Simulation summary

Q: What does r²SCAN+rVV10 give for Ru(0001) on TiN(001) (rock salt structure)?
A: The work of interfacial separation per unit area is 2.82 J m⁻², the work of adhesion (capped at twice the metal surface energy) is 2.82 J m⁻², the Young contact angle θY is 97.6 ° and the interface spacing is 2.16 Å.

Task: estimate the r²SCAN+rVV10 with HSE06 band edges result for Pna21 ZnSiN2(010) on P-43m Cu3TaS4(110).
Answer: barrier height for holes going from the film to the substrate -0.826 eV and barrier height for electrons going from the substrate to the film 1.21 eV

Task: estimate the r²SCAN+rVV10 with HSE06 band edges result for the Pm-3m CsBr (110)/R-3m Cs2O (0001) heterojunction.
Answer: barrier height for holes going from the film to the substrate -3.89 eV and barrier height for electrons going from the substrate to the film -0.589 eV

Task: estimate the r²SCAN result for an Os3Al/amorphous ZrO2 stack (remark: a learned potential made the glass).
Answer: metal work function after separation from the dielectric 4.48 eV and unrelaxed Wad 2.60 J m⁻²

Q: What does r²SCAN+rVV10 give for Fd-3m LaPt2 (110) on top of R-3m B6O (01-12), coincidence cell 2?
A: The minimum atom–atom distance between film and substrate is 2.14 Å and the interface dipole is -1.77 eV.

Q: What does r²SCAN+rVV10 with HSE06 band edges give for TiN (001) on an AlF3 (11−20) substrate?
A: The Schottky barrier to the conduction band is 1.72 eV.

Task: estimate the r²SCAN+rVV10 with HSE06 band edges result for a bilayer with WSSe on top of PtSTe.
Answer: barrier height for electrons going from the bottom layer to the top layer 0.417 eV

Task: estimate the r²SCAN result for the (11-24) surface plane of ZrTaB4 (P6/mmm).
Answer: work function φ 4.00 eV

Q: What does r²SCAN+rVV10 give for Fm-3m HfN (100) on top of Fm-3m MgO (100), coincidence cell 2 (remark: this method failed a lab check: work of separation)?
A: The interface separation energy is 0.660 J m⁻².

Task: estimate the a dielectric-dependent hybrid + SOC result for BiGaO3/NaSbO3 grown on Ba0.5Sr0.5TiO3(001).
Answer: barrier height for holes going from the first layer to the second layer 1.56 eV, calculated Eg(first layer) 3.06 eV and calculated Eg(second layer) 2.95 eV

Q: What does r²SCAN+rVV10 give for I4/mmm In(001) on P21 AsS2(100) (remark: this method failed a lab check: work of separation)?
A: The interface separation energy is 0.561 J m⁻².

Task: estimate the r²SCAN result for Hf3CP (Cmcm).
Answer: enthalpy of formation -1.13 eV atom⁻¹

Q: What does r²SCAN with HSE06 band edges give for CaSi on a BeTe (110) substrate (remark: this method failed a lab check: a barrier's change between two contacts on one III–V crystal; this method failed a lab check: a barrier's change between two nitrides or other such compounds on Si or Ge)?
A: The Schottky barrier to the conduction band is 1.79 eV and the Schottky barrier to the valence band is 0.620 eV.

Task: estimate the r²SCAN+rVV10 result for PaTe (Pm-3m).
Answer: calculated energy band gap 0.00 eV

Task: estimate the r²SCAN+rVV10 with HSE06 band edges result for the Fm-3m CeO2 (110)/Pnma GeSe (001) heterojunction.
Answer: barrier height for holes going from the film to the substrate -1.45 eV and barrier height for electrons going from the substrate to the film 0.695 eV

Task: estimate the r²SCAN result for Zn8TeSe2S5 (P-42m).
Answer: bulk elastic modulus 70 GPa

Q: What does r²SCAN+rVV10 give for Fm-3m Pt (111) on top of R-3c Ga2O3 (0001) (remark: this method failed a lab check: work of separation)?
A: The interface separation energy is 1.58 J m⁻².

Task: estimate the r²SCAN+rVV10 result for P-6m2 WC(10-11) on Fm-3m Cu(111), fit 3.
Answer: interface separation energy 3.54 J m⁻², minimum atom–atom distance between film and substrate 2.15 Å and ΔΦ (film relative to the substrate) -0.761 eV

Q: What does r²SCAN+rVV10 give for P63/mmc Nb2AlC (0001) on top of Pm-3m SrHg (111)?
A: The interface separation energy is 2.35 J m⁻², the minimum atom–atom distance between film and substrate is 2.79 Å and the ΔΦ (film relative to the substrate) is 1.78 eV.

Task: estimate the r²SCAN+rVV10 result for I4/mcm TlInTe2(110) on I4/mcm KInTe2(110), fit 2.
Answer: interface separation energy 0.631 J m⁻², minimum atom–atom distance between film and substrate 3.63 Å and interface dipole 1.33 eV

Task: estimate the r²SCAN+rVV10 result for RuAl (110) on an Y2O3 (110) substrate.
Answer: interface spacing 2.14 Å

Q: What does r²SCAN give for MnHf3N4 (Pm-3m)?
A: The total magnetic moment per atom is 0.00 Bohr magnetons per atom.

Task: estimate the r²SCAN result for YNiAl (P-62m) (partner: Mg(0001), face: (1 1 0)).
Answer: W_adh with Mg(0001) (DFT, r²SCAN) 1.70 J m⁻² and r2SCAN wetting ratio with Mg(0001) 1.39

Task: estimate the r²SCAN+rVV10 result for P63mc InN(11-20) on I41/amd TaBO4(100).
Answer: interface separation energy 1.12 J m⁻², minimum atom–atom distance between film and substrate 2.09 Å and interface dipole -0.879 eV

Task: estimate the r²SCAN+rVV10 result for Pbca HfO2(010) on I-4 ZnGa2S4(100).
Answer: interface separation energy 1.06 J m⁻², minimum atom–atom distance between film and substrate 1.99 Å and interface dipole -1.57 eV

Task: estimate the r²SCAN result for an AlCu/amorphous Al2O3 stack (remark: a learned potential made the glass; this method failed a lab check: effective work function on HfO₂).
Answer: effective workfunction Φ_eff 3.93 eV

Q: What does r²SCAN give for Th2Zr2Ir (I4/mmm)?
A: The calculated energy band gap is 0.00 eV.

Task: estimate the r²SCAN+rVV10 with HSE06 band edges result for the Fm-3m SrO (100)/F-43m AlAs (100) heterojunction.
Answer: barrier height for holes going from the film to the substrate -2.69 eV and barrier height for electrons going from the substrate to the film 0.106 eV

Task: estimate the r²SCAN result for Zr3P (Pnma) (partner: sapphire(0001), face: (0 0 1)).
Answer: Wad on α-Al2O3(0001) (r2SCAN) 1.89 J m⁻², r2SCAN ratio of work of adhesion on sapphire(0001) to work of cohesion 0.49 and excess energy per unit area of the interface with (0001)-oriented sapphire at the r²SCAN level 1.91 J m⁻²

Task: estimate the HSE06 result for Y2Hf2O7 pyrochlore.
Answer: calculated energy band gap 4.80 eV

Q: What does r²SCAN give for zinc-blende BN?
A: The enthalpy of formation is -1.32 eV atom⁻¹.
When BN (F-43m) is measured, the formation enthalpy is -266.8 kJ/mol (cubic (c-BN), 298 K, fluorine combustion calorimetry).

Task: estimate the r²SCAN+rVV10 result for P42/mnm MgF2(101) on R-3 La4Ti3O12(01-12).
Answer: interface separation energy 1.37 J m⁻², minimum atom–atom distance between film and substrate 1.97 Å and interface dipole 2.96 eV